ScAl in Pm-3m, free-standing 1.32 nm diameter [100] nanowire, 24 atoms per repeat, as Al12Sc12; DFT (r2SCAN) (remark: magnetic here, unlike the bulk, perhaps spuriously); mean relative bond-length change Δd/d_0 on relaxing the ideal bulk-truncated structure: 0.0 %; maximum internuclear distance across the wire: 12.7 angstrom
initially bare CoSi2(111), ending in a Si-Co-Si trilayer, after adsorbing 24.6 O per nm², 1.10 nm² cell; r²SCAN+rVV10 (remark: a rebuilt layer, which a real surface needn't reach; from a provisional projection; the slab may be too thin); mean ICOHP per O-Si bond, added O with 2 Si neighbors: -9.00 eV; ICOBI_avg (O–Si) for added O with 2 O–Si bonds: 0.76
Si-site-doped SiGe (F-43m) with 3.7×10²⁰ Be atoms per cm³ (1.56% of that sublattice), ordered-alloy model without spin-orbit coupling, periodic arrangement of neutral dopant atoms, undoped bulk r2SCAN cell dimensions; LAK on r²SCAN geometries (remark: not checked against measurements); Fermi-surface spectral weight of the unfolded band: 69 %; relative Be weight in the band's Fermi-surface states: 4.5 %; band weight on replaced host atom (undoped, at FS): 0.6 %
orthorhombic antipolar Hf0.5Zr0.5O2 (space group No. 61, Pbca) containing aluminum on 12.5% of its cation sites and charge-balancing oxygen vacancies on 3.12% of its O sites, in-plane cell vectors of the polar phase's (001) plane scaled by -2% biaxial strain, own orientation of lowest energy, one special quasi-random Hf14Zr14Al4O62 cell; r²SCAN+rVV10 (remark: not checked against measurements); energy with respect to the monoclinic-phase film: 38.0 meV per formula unit
amorphous Ga-Zn-O with Ga:Zn = 2:1, Ga atom (bonded to 5 O; 3.67 Å from the defect) at an O vacancy (charge +2; the missing O was bonded to 2 Ga and 1 Zn; nearest metals Ga at 2.0 Å, Ga at 2.3 Å, Zn at 2.5 Å, Ga at 3.1 Å and Ga at 3.4 Å); DFT (r2SCAN) (remark: not checked against measurements; a learned potential made the glass; includes a lasting rearrangement of the glass; without the cell's charged background, about 0.2 eV higher per unit of positive charge; with the core hole its sign may differ); initial-state contribution to the Ga 1s binding energy shift from the average over Ga atoms in the defect-free film: -0.03 eV; initial-state Ga 1s core-level shift (CLS) from the same atom's binding energy in the pristine structure: -0.11 eV
Ge, N_Ge-O_i complex, at the measured lattice, charge 0, spin 1/2, about C1 symmetry, nucleus: Ge with 4 Ge at 2.45 Å, 4.03 Å from the atom with the most spin, the lower in isotropic coupling's size of 2 such; DD-PBE0 on HSE06 geometries (remark: rough, as it's sensitive to the k-mesh; the isotropic part lacks core polarization); isotropic ⁷³Ge hyperfine constant: -9.22 MHz; anisotropic ⁷³Ge hyperfine coupling constant b (A∥ = a + 2b): -2.02 MHz
amorphous InGaZnO4 of low density (4.75 g/cm³), H atom (neighbours Zn at 1.77 Å (which has 3 O), In at 1.88 Å (4 O); nearest O at 2.80 and 2.83 Å) at an O vacancy with one H 3.1 Å away (charge 0; as H on metal; the missing O was bonded to 1 In, 1 Ga and 1 Zn; the metals nearest to the vacant site are In at 1.7 Å, Zn at 2.2 Å, Zn at 3.2 Å, In at 3.4 Å and Ga at 3.4 Å); LAK on r²SCAN geometries (remark: not checked against measurements; a learned potential made the glass; this form is never the stable one in HSE06); isotropic ¹H HFCC: 25.2 MHz; weakest principal hyperfine coupling to the hydrogen-1 nucleus: 23.6 MHz; intermediate-magnitude principal value of the ¹H hyperfine tensor: 24.2 MHz; ¹H A-tensor principal value (largest by absolute value): 27.8 MHz
Rh in Fm-3m, N atom adsorption on the (111) surface, unreconstructed stepped (332) surface with 12.3 Å wide terraces separated by close-packed, {111}-microfaceted B steps, one N every 8.0 Å along the step direction; r²SCAN+rVV10 on rescaled PBEsol geometries (remark: this method missed its lab check; run without spin, though the metal is nearly magnetic); step-edge binding energy E_b (most favourable terrace site to most favourable step site, positive for attraction to the step): -0.09 eV; step energy change Δβ per unit length (N moved from terrace to step): 12 meV/Å; dilute-limit Boltzmann estimate of log10(best step site occupancy/best terrace site occupancy) at 25 °C: -1.6; dilute-limit Boltzmann estimate of log10(best step site occupancy/best terrace site occupancy) at 200 °C: -1.0; dilute-limit Boltzmann estimate of log10(best step site occupancy/best terrace site occupancy) at 400 °C: -0.7
β-Si3N4(0001) with 6.0 NH2/nm² and 6.0 NH/nm², band of the rock of NH2 bonded to Hf (one mode per cell) at the reacting site before the step N-H* + N-Hf(NH2)3* → (N)2Hf(NH2)2* + NH3 (earlier: HfCl4 binds at N-H and loses Cl as HCl, then NH3 replaces the grafted group's Cl with NH2, releasing HCl (three times)), computational cell 1.5 nm² in area; DFT (PBEsol) (remark: not checked against measurements; less sure, as it couples to atoms that were held; rough, from few k-points); integrated IR absorption intensity per cell, summed over both in-plane polarisations: 150 km/mol
GaSe-type Ga2SSe homobilayer with Se-terminated inner faces and S-terminated outer faces in AbbA CbbC stacking, Ga pairs in the middle of each layer, registry given bottom first, anions in caps; r²SCAN+rVV10 (remark: not checked against measurements); energy difference from the AbbA BaaB stacking: 5.11 meV per unit cell; interlayer distance between facing atomic planes: 3.347 angstrom; rigid-layer shear mode frequency: 12.8 cm-1; LB mode frequency (rigid-layer approximation): 25.3 cm-1
GaN, Pt_Ga, charge -1, spin 1, about C3v symmetry, nucleus: N with 4 Ga at 1.93 to 1.96 Å, 4.96 Å from the atom with the most spin, mean of 6 alike; hybrid DFT (HSE06); p-projected spin magnetization within the atom's PAW sphere: 0.006 electrons
initially bare Mo(100), then modified (added Cl: 1.3 per nm²), recoil ejection of MoCl from the surface, kick along the outward normal to the group MoCl as a whole with ligands that it shared with its neighbours, which has 9 Mo-Mo and 1 Cl-Mo bonds to the surface and whose Mo lies 2.11 Å below the highest atom, 0.79 nm² cell at 0 K, one trajectory after a recoil of 8.232 eV; r²SCAN molecular dynamics; instantaneous restoring force experienced by the MoCl moiety at time 171.19 fs: 0.88 eV/Å; instantaneous restoring force experienced by the MoCl moiety at time 220.31 fs: 0.59 eV/Å; instantaneous restoring force experienced by the MoCl moiety at time 287.29 fs: 0.21 eV/Å
polar Pca2₁ Hf0.5Zr0.5O2 with cation-site Al and anion-site Cl fractions of 6.25% and 3.12% respectively, 0 GPa, one Hf15Zr15Al2O62Cl2 quasirandom supercell, lowest of the unconstrained ferroelectric switching paths found, 32 formula units; DFT-LDA (remark: not checked against measurements); ferroelectric switching barrier: 33.8 meV per formula unit
amorphous In-Zn oxide (In:Zn = 1:5), Zn atom (bonded to 4 O; 3.71 Å from the defect) at interstitial H (charge -1; as H on metal; nearest metals Zn at 1.7 Å, Zn at 1.7 Å, Zn at 1.7 Å, Zn at 3.3 Å and Zn at 3.4 Å); LAK on r²SCAN geometries (remark: such values missed their lab check; a learned potential made the glass; usually not the lowest form at this charge); ⁶⁷Zn quadrupole coupling constant (C_Q): -16.1 MHz
the transition state of the gas-phase protolysis B(CH3)3 + CH3SH → B(CH3)2(SCH3) + CH4, singlet path; ωB97X-D3(BJ); forming H–C bond length: 1.43 angstrom; Mayer bond order of the forming H-C bond: 0.32
wurtzite BeO, B_Be-V_Be complex, charge -1, atom: O with 1 B at 1.42 Å and 2 Be at 1.62 Å, 1.4 Å from the defect; DFT (r2SCAN); QTAIM atomic charge of O in the ground state: -1.66 e; Bader charge difference Δq of O (defective minus pristine crystal): 0.06 e